{"formula": "Sb₄Se₃Te₃", "sg": "#12", "xc": "PBE+D3(BJ)", "mean distance from Te to its 3 nearest neighbours [Å]": 3.021}
{"formula": "Pd₄Te₃SeS₄", "sg": "#1", "xc": "PBEsol", "mean distance from Te to its 3 nearest neighbours [Å]": 2.545}
{"formula": "Bi₂Te₂Se", "sg": "#10", "xc": "PBE+D3(BJ)", "mean distance from Te to its 3 nearest neighbours [Å]": 3.136}
{"formula": "Fe₂Te₃Se", "sg": "#6", "xc": "r²SCAN", "mean distance from Te to its 3 nearest neighbours [Å]": 2.533, "mean distance from Se to its 3 nearest neighbours [Å]": 2.478}